First-principles data

At the SevenNet-l3i5 (machine-learned potential) level, C2N2Se2Sr (C2/c) shows a mean atomic volume of 22.5 Å³/atom.